formula & space group & case & functional & surface energy γ [J m-2] \\
\hline
hexagonal SrRh$_2$ & P6$_3$/mmc, no. 194 & (10$\bar{1}$0) surface, 4.7 Å thick film & MACE-MPA-0 (machine-learned potential) & 1.0 \\